Computed values

| formula | space group | case | method | remark | ΔEf [eV] |
|---|---|---|---|---|---|
| Al5InSb6 | P3m1 | Vac_Al^0 defect (site 1 of 5), 48-atom cell, from the pure elements | AM05 | doubtful: it includes the strain energy of another functional's geometry | 2.26 |
| AlCoGd3S7 | P63 | Co_Gd^0 defect, 24-atom cell, from the pure elements | HSE06 | doubtful: it includes the strain energy of another functional's geometry | 4.84 |
| GeSi4C2 | Cm | neutral Si vacancy (site 7 of 8), 42-atom cell, from the pure elements | GGA-PBEsol | - | 1.41 |
| Hf2Pt9Bi | P4/mmm | neutral Pt-on-Hf antisite, 24-atom cell, from the pure elements | HSE06 | doubtful: it includes the strain energy of another functional's geometry | 4.84 |
| Bi4Zr3Hf | Pmmn | Vac_Zr^0 defect (next to 6 Bi, 1 Hf and 3 Zr), 32-atom cell, from the pure elements | GGA-PBEsol | - | 2.12 |
| NbRb3SeTe3 | R3m | Vac_Rb^0 defect, 32-atom cell, from the pure elements | PET-OMat-S (machine-learned potential) | - | 2.23 |
| Ca2PtPd3Ga4 | P-4m2 | neutral Ca-on-Pd antisite (5-fold site), 30-atom cell, from the pure elements | r²SCAN | doubtful: it includes the strain energy of another functional's geometry | 2.76 |
| In3SbSe2 | I4/mmm | Vac_Sb^0 defect, 30-atom cell, from the pure elements | PET-OMAD-S (machine-learned potential) | - | 0.92 |